Within r2SCAN + SOC, electrons in ThNiSn in F-43m (remark: The undoped crystal's own electrons and holes change the coefficient by 10 μV/K or more up to 10¹⁹ per cm³ at 300 K, up to 10²⁰ at 600 K and up to 10²⁰ at 900 K, and the second set's often at heavier doping and lower temperature too. Those values hang on the gap, and on giving electrons and holes the same relaxation time. HSE06 gives these bands a gap of 0.20 eV) is found to have a maximum power factor per unit relaxation time (PF/τ) at 300 K of 23 ×10¹⁰ W/(m K² s), a maximum power factor per unit relaxation time (PF/τ) at 600 K of 53 ×10¹⁰ W/(m K² s) and a maximum power factor per unit relaxation time (PF/τ) at 900 K of 85 ×10¹⁰ W/(m K² s).
Within r2SCAN + SOC, p-type transport in half-Heusler ErAuSn in F-43m (remark: The undoped crystal's own electrons and holes change the coefficient by 10 μV/K or more up to 10²⁰ per cm³ at 300 K, up to 10²⁰ at 600 K and up to 10²⁰ at 900 K, and the second set's often at heavier doping and lower temperature too. Those values, of which some even have their sign reversed, hang on the overlap, and on giving electrons and holes the same relaxation time. r2SCAN can close a real gap. In the DFT code and without spin-orbit coupling, HSE06 gives these bands a gap of 0.20 eV) is found to have a maximum power factor per unit relaxation time (PF/τ) at 300 K of 3.6 ×10¹⁰ W/(m K² s), a maximum power factor per unit relaxation time (PF/τ) at 600 K of 11 ×10¹⁰ W/(m K² s) and a maximum power factor per unit relaxation time (PF/τ) at 900 K of 23 ×10¹⁰ W/(m K² s).